Calculated properties

We ran DFT-r2SCAN on MgAg₂GeTe₄ (space group #31) and found that its volume per atom is 31.9 Å³/atom.
We ran DFT-r2SCAN on AuS (space group #12) and found that its theoretical density is 8.25 g/cm³, its energy relative to competing phases is -42 meV atom⁻¹ and its cohesive energy is 3.32 eV per atom.
When Li16Hf8WMo7O48 (space group P1) is calculated with r2SCAN+U with the gap of HSE06, with independent particles, the extinction coefficient κ of the film at a wavelength of 248 nm is 1.50 and the real part of the film's complex refractive index at 248 nm is 2.66.
When HgBa (space group #221) is calculated with r2SCAN+rVV10, the optical transmission window width above the lowest-energy plasmon is 0.00 eV, the hyperbolic bandwidth is 0.00 eV, the metric chroma (C*) is 6, the CIELAB lightness is 83, the a* (+ red, − green) is 0.00 and the b* is -6.
We ran r2SCAN+D4 on Hf₂C (space group #166) and found that its elastic shear modulus is 56.8 GPa and its E is 151 GPa.
We ran DFT-r2SCAN on CaNaRbI₃Br (space group #62) and found that its elastic shear modulus is 7 GPa and its E is 17 GPa.
We ran DFT-r2SCAN on Mg4GeS5 (space group R-3m) and found that its theoretical density is 3.02 g/cm³, its energy relative to competing phases is 70 meV atom⁻¹ and its cohesive energy is 3.89 eV per atom.
We ran DFT-HSE06 on CdCu₂SiTe₄ (space group #82) and found that its calculated band gap Eg is 1.20 eV.
When Zn₂Co₄MnTi (space group #123) (double counting: fixed, bands: r2scan, kelvin: 600) is calculated with r2SCAN+DMFT at 600 K with a fixed double counting, paramagnetic, with an assumed rate for phonons (remark: sensitive to the assumed scattering), the paramagnetic-state thermoelectric power at 600 K from dynamical mean-field theory is -2 μV/K.
When alpha-Fe₂SiO₄ is calculated with r2SCAN+U, the incompressibility is 138 GPa. Experiment gives it a bulk modulus of 132 GPa (olivine, single crystal, 300 K, isothermal, K' fixed at 4, to 14.0 GPa, natural sample with minor Mn and Mg, high-pressure X-ray diffraction).
We ran DFT-r2SCAN on Sn₃TiO₈ (space group #65) (temperature: 300) and found that its lattice thermal conductivity along [001] at 300 K obtained by solving the BTE with r2SCAN force constants is 26.94 W/m-K.
We ran Boltzmann equation in r2SCAN on Zn₄B₆O₁₃ (space group #217) (temperature: 300) and found that its mean relative phonon linewidth at 300 K (BTE, r2SCAN) is 0.87 %.
We ran DFT-r2SCAN on V3NiB5 (space group Cmcm) and found that its resistivity ρ at 300 K is 26.9 μΩ·cm.
When PdO₂ (space group #58) is calculated with DFT-r2SCAN, the elastic shear modulus is 93 GPa and the E is 243 GPa.
When Rb7Na3Er4(IO3)F21 (space group R3m) is calculated with DFT-HSE06 (remark: 4f levels left out), the calculated band gap Eg is 6.43 eV.
We ran DFT-r2SCAN on Ti₃Ge (space group #63) (remark: the magnetic order is undecided) and found that its net spin moment is 0.00 μB per atom.
We ran DFT-PBEsol on the (01-12) surface of NbN (space group R-3m) and found that its E_vac − EF is 3.46 eV. As measured, NbN (phase not stated) has a work function of 3.92 eV.
When the (110) surface of AlRe₂ (space group #139) is calculated with DFT-r2SCAN, the E_vac − EF is 4.74 eV.
When TaZr₇N₈ (space group #187) is calculated with DFT-r2SCAN, the relative spread of the superconducting gap Δk across the Fermi surface in r2SCAN is 38 %, the coherence length ξ of the defect-free superconductor calculated with the r2SCAN functional is 97 nm, the clean-limit London penetration depth (r2SCAN) is 101 nm, the λ⟨ω²⟩ (r2SCAN) is 941 meV² and the logarithmic average phonon frequency ω_log in r2SCAN is 31.9 meV.
We ran DFT-r2SCAN on Ag6Ge6Sb5AsSe18 (space group P1) and found that its incompressibility is 28 GPa.
We ran DFT-PBEsol on Ru₄ThAs₁₀P₂ (space group #12) and found that its net spin moment is 0.00 μB per atom.
When WAs₂Te₂ (space group #160) is calculated with r2SCAN+rVV10, the ΔEf is -0.05 eV per atom.
When Re₂Sr₂O₉ (space group #129) is calculated with DFT-PBEsol, the ΔEf is -2.23 eV per atom.
We ran DFT-r2SCAN on the (120) surface of AlHgRbSe₃ (space group #14) and found that its surface energy σ is 0.11 J/m².